First-principles data

tetragonal Cu4Au in I4/m, #87 | MS-B86bl | calculated energy band gap 0.0 eV
tetragonal Al5Ir4Mo in P4/mmm, #123 | HSE | ΔEf -0.9 eV/atom
cubic Nb3HfP4 in Pm-3m, #221 | PBEsol+DMFT | largest persistent d-electron local moment in the paramagnet 0.158 μ_B | largest instantaneous d-shell magnetic moment 1.753 μ_B | quasiparticle mass enhancement 1.119
rhombohedral Zn3BeS3Se in R3m, #160 | GGA-PBEsol | calculated energy band gap 1.8 eV
orthorhombic AlIn3As2Sb2 in Pmm2, #25, +2% strain applied along the [010] axis | GAM | V/N 33 Å3/atom
KBeP in P-6m2 | HLE17 | calculated direct gap Eg,dir 2.437 eV
hexagonal W3MoN8 in P-6m2, #187 | r2SCAN+rVV10+SOC | V/N 9 Å3/atom
tetragonal Ti2ScMgN in P4/mmm, #123 | PBEsol+DMFT | largest persistent d-electron local moment in the paramagnet 0.184 μ_B | largest instantaneous d-shell magnetic moment 1.653 μ_B | quasiparticle mass enhancement 1.238